Computed values

Crystal	Case	Functional	Remark	Harmonic wavenumber [cm-1]
β-Si₃N₄(0001) with 6.0 NH₂/nm² and 6.0 NH/nm²	band of the Hf-N stretch of N bonded to two C and Hf (mixed with the rock of CH3 bonded to N; one mode per cell) at the reacting site after the step N-H* + Hf(NMe2)4 → N-Hf(NMe2)3* + HNMe2, simulation cell of 1.5 nm²	rev-vdW-DF2	such values missed their lab check in r2SCAN+rVV10; the product may have lower forms; less sure, as it couples to atoms that were held	514
monoclinic zirconium oxide	defect pair of scandium substituting for zirconium and silicon substituting for zirconium (ScZr–SiZr), charge -1, C1 symmetry, local vibrational mode: the highest of 3	PBEsol at r2SCAN's lattice	its lab check passed, but had no case like this	874